Formula; Space group; System; Theory; Remark; Result
amorphous SiO2 with a surface F coverage of 4.1 nm⁻²; -; etch step (*O)3SiF + HF(g) + H2O(g) → (*O)2SiF2 + *OH + H2O(g) (HF breaking the Si-O back bond, with H2O as the proton's relay), at the silicon atom that originally has one 1.56 Å Si-F bond and 1.61, 1.62 and 1.64 Å Si-O bonds, losing the 1.64 Å bond, 1.45 nm² per cell; RPBE//r2SCAN+rVV10; "not checked against measurements; one patch of a glass that a learned potential made; one site of one small amorphous model; the surface is metastable, as it has a lower form"; "energy change on co-adsorbing the two unreacted molecules (negative means bound) -0.09 eV; E(separated products) − E(separated reactants) -1.23 eV; reaction energy ΔE at the most favourable site found (isolated reactants to isolated products) -1.31 eV; reaction energy from separated reactants to adsorbed products -1.48 eV; energy required to desorb the volatile reaction product 0.25 eV"
gaseous PtCp2; -; name: bis(cyclopentadienyl)platinum; ωB97M-V//ωB97X-D3(BJ); -; AIE 5.89 eV
perovskite BaTiO3 with 1 Nb for Ti and 1 N for O in 8 formula units; -; lowest arrangement found, stress-free, space group Cm, pseudocubic axes a ≤ b ≤ c; DFT (PBEsol); "not checked against measurements; the cell is polar, so this may be a frozen ferroelectric's response; includes local shifts around the defects"; ionic dipole moment per unit volume from formal charges 24.5 μC/cm²
Mo; Im-3m; Ni-C pair (Ni on Mo's site and interstitial C), 108-site supercell, 1.96 Å apart, sharing 4 host neighbours, C beside 4 Mo; DFT (r2SCAN); "not checked against measurements; the interaction reaches far, so further shells and periodic images may matter"; binding energy Eb (positive values indicate an attractive interaction) 0.085 eV
hydroxylated monoclinic HfO2(-111), with 2.3 terminal OH and 2.3 bridging OH per nm²; -; band of the symmetric Mo-F stretch of F bonded to Mo (one mode per cell) at the reacting site after the step O-H* + MoF6 → O-MoF5* + HF, 1.3 nm² cell; rev-vdW-DF2; "not checked against measurements; other bonds also changed, which the equation doesn't show; the product may have lower forms"; per-cell infrared absorption intensity for light polarized normal to the surface 67 km/mol
amorphous InGaZnO_x (In/Ga/Zn molar ratio 1/2/1); -; "O atom (bonded to 1 In and 2 Ga; 3.77 Å from the defect) at an O vacancy (charge +2; the missing O was bonded to 1 In and 2 Ga; nearest metals Ga at 2.0 Å, In at 2.4 Å, Ga at 3.0 Å, Ga at 3.1 Å and Ga at 3.2 Å)"; HSE06 on r2SCAN geometries; "such values missed their lab check; a learned potential made the glass"; ¹⁷O QCC (C_Q) 4.44 MHz
an O vacancy with added Cl near the interface of orthorhombic Hf0.5Zr0.5O2(100) on amorphous Al2O3; -; 0.0 Å into the amorphous Al2O3 from interface 1; DFT (r2SCAN); "one site in one model; the same calculation in HSE06 missed its lab check"; "CTL (+2/+1) relative to the o-Hf0.5Zr0.5O2 VBM 0.68 eV; CTL (+1/-1) relative to the o-Hf0.5Zr0.5O2 VBM 4.36 eV"
ordered Hf0.5Zr0.5O2; Pc, No. 7; manganese-on-hafnium substitution (Mn(Hf)), polar orthorhombic phase, Hf and Zr in alternate (001) planes, charge 0, spin 3/2, about C1 symmetry, nucleus: Mn with 6 O at 1.85 to 2.06 Å, part of the defect and with the most spin; r2SCAN on HSE06 geometries; not checked against measurements; e²Qq/h (⁵⁵Mn) 10.5 MHz